First-principles data

Formula, System, Theory, Si-Si distance at the transition state (a bond that the reaction forms) [Å], TS bond length of the new H-Si bond [Å], Saddle-point distance R(Si···H) of the bond broken in the reaction [Å]
(001)-oriented Si with an otherwise Cl-saturated 2×1 surface reconstruction, "reaction Si3H8(g) → SiH(SiH3)2* + H* (dissociative adsorption) at the two atoms of one dimer (bare Si and bare Si), 2.36 nm² cell", r2SCAN+rVV10, 2.97, 1.60, 1.76